Calculations on Pd3PtAl4 [R3, No. 146] with r²SCAN yield a V/N of 14 Å³/atom.
With r2SCAN+rVV10, we obtain for C9H11Cl3N2O5 [P-1, No. 2] a V/N of 11 Å³/atom.
Calculations on Cs4HClF2 [P2/m] with r2SCAN+rVV10 yield a V/N of 31 Å³/atom.
With r²SCAN, we obtain for Ta2NbMn [P4/mmm, No. 123] a V/N of 16 Å³/atom.
With r²SCAN, we obtain for ZrPdAu [I4mm, No. 107] a V/N of 18 Å³/atom.
Calculations on Rh2Pt6Zn [P42/mnm, No. 136] with r²SCAN yield a V/N of 15 Å³/atom.
Calculations on La6RhIr2Pt [R3, No. 146] with r²SCAN yield a V/N of 30 Å³/atom.
Calculations on Na3Pb2PaSe6 [C2/m] with r2SCAN+rVV10 yield a V/N of 27 Å³/atom.
Calculations on Mg5Bi [Cmmm, No. 65] with r²SCAN yield a V/N of 24 Å³/atom.
With r2SCAN+rVV10, we obtain for NpCl2F5 [P-1, No. 2] a V/N of 19 Å³/atom.
With r2SCAN+rVV10, we obtain for K2ThI2Br4 [I4/mmm] a V/N of 39 Å³/atom.
Calculations on CsK3Cd2H8 [P-3m1] with r²SCAN yield a V/N of 22 Å³/atom.
Calculations on Ni8GaAs2 [C2/m] with r²SCAN yield a V/N of 12 Å³/atom.
Calculations on Ac2HgOsO8 [C2/m, No. 12] with r²SCAN yield a V/N of 16 Å³/atom.
With r2SCAN+rVV10, we obtain for HgSbI3 [R-3, No. 148] a V/N of 43 Å³/atom.
Calculations on Hf6C [P-31m, No. 162] with r²SCAN yield a V/N of 20 Å³/atom.
With r²SCAN, we obtain for LuRhZn4 [F-43m, No. 216] a V/N of 15 Å³/atom.
With r²SCAN, we obtain for TaNbPtAu [P4mm, No. 99] a V/N of 17 Å³/atom.
Calculations on Sc2FeRh5 [Pbam, No. 55] with r²SCAN yield a V/N of 15 Å³/atom.
With r²SCAN, we obtain for VWRu2 [P4/mmm, No. 123] a V/N of 14 Å³/atom.
Calculations on V3WAl2C2 [P3m1] with r²SCAN yield a V/N of 12 Å³/atom.
With r²SCAN, we obtain for V2Mo [I4/mmm, No. 139] a V/N of 14 Å³/atom.
With r2SCAN+rVV10, we obtain for CaYAuTe3 [P21/m, No. 11] a V/N of 29 Å³/atom.
With r²SCAN, we obtain for LaVON [P4/nmm, No. 129] a V/N of 17 Å³/atom.